Task: estimate the r²SCAN result for a Zn atom (bonded to 5 O; 3.97 Å from the defect) at interstitial H (charge -1; as H on metal; nearest metals Zn at 1.7 Å, In at 1.9 Å, Zn at 2.4 Å, In at 3.1 Å and Ga at 3.5 Å) in amorphous InGaZnO4 (remark: not checked against measurements; a learned potential made the glass; usually not the lowest form at this charge; without the cell's charged background, about 0.2 eV higher per unit of positive charge; with the core hole its sign may differ).
Answer: initial-state Zn 1s core-level binding energy shift relative to the Zn average in the defect-free film -0.64 eV and Zn 1s binding energy shift without final-state effects, relative to the same atom in the absence of the defect -0.20 eV